First-principles data

Calculations on NbH10C4OS2Cl3 (space group No. 1) with r²SCAN+rVV10 yield an elastic stiffness C44 of 4.0 GPa, an elastic stiffness C55 of 4.4 GPa, an elastic stiffness C66 of 10.0 GPa, an elastic stiffness C14 of 0.1 GPa, an elastic stiffness C15 of 0.6 GPa and an elastic stiffness C16 of 1.1 GPa.
With r2SCAN, we obtain for Sr3Pd2 (space group No. 148) an elastic stiffness C15 of -0.3 GPa.